According to r2SCAN+rVV10, a surface F atom (bonded to Hf; 0.5 Å below the adsorbate-free surface's top heavy atom; one of 2 alike) beside intact adsorbed CoCp(CO)2 on fluorinated monoclinic HfO2(-111) with a surface F density of 18.3 × 10¹⁴ cm⁻² (areal coverage of 0.76 per square nanometer) (remark: the surface is metastable, as it has a lower form; a bond of the surface opens) has a F–Hf bond length of 1.91 Å.